At the r2SCAN+rVV10 level, Tl₂MgC₂O₆ in #148 shows a shear elastic modulus of 20 GPa and an E of 49 GPa.